Simulation summary

## Al2Sc4YN7 (Cm, monoclinic)
PBE results
orientationally averaged effective hole mass (harmonic average): 0.447 m0

## InBiSe3 (P2_1/m, monoclinic)
PBE+D3(BJ) results
orientationally averaged effective hole mass (harmonic average): 0.342 m0

## Tc2KRbO8 (I-4, tetragonal)
PBEsol results
remark: doubtful
orientationally averaged effective hole mass (harmonic average): 5.442 m0

## Zr2Hf2S4TeSe3 (P1, triclinic)
rSCAN results
orientationally averaged effective hole mass (harmonic average): 1.843 m0

## ordered GeS0.5Se0.5 (P2_1/m, monoclinic)
rev-vdW-DF2 results
orientationally averaged effective hole mass (harmonic average): 0.472 m0

## Ga2In3ScN6 (Cm, monoclinic)
PBE results
orientationally averaged effective hole mass (harmonic average): 0.329 m0

## Ge2SnN4 (R3m, rhombohedral)
PBEsol results
remark: doubtful
orientationally averaged effective hole mass (harmonic average): 1.150 m0

## WMoS2Te2 (Cm), sheet, 3 layers
rev-vdW-DF2 results
orientationally averaged effective hole mass (harmonic average): 3.607 m0

## VTi3O8 (Cm, monoclinic)
r²SCAN results
remark: doubtful: the gap is so narrow that the bands may be inverted
orientationally averaged effective hole mass (harmonic average): 2.951 m0

## In2Sc4AlYN8 (C2/m, monoclinic)
PBEsol results
orientationally averaged effective hole mass (harmonic average): 0.479 m0
YSc2InN4–AlSc2InN4 mixing energy (P2/m endmembers as reference): 28.23 meV/atom

## MoSeTe (P3m1), sheet, 2 layers
rev-vdW-DF2 results
remark: doubtful
orientationally averaged effective hole mass (harmonic average): 1.777 m0

## ScNaSTe (R3m, rhombohedral)
PBEsol results
orientationally averaged effective hole mass (harmonic average): 0.309 m0
GH: 28.57 GPa
Young's modulus (Voigt–Reuss–Hill average): 70.82 GPa
C11: 97.47 GPa
C12: 26.46 GPa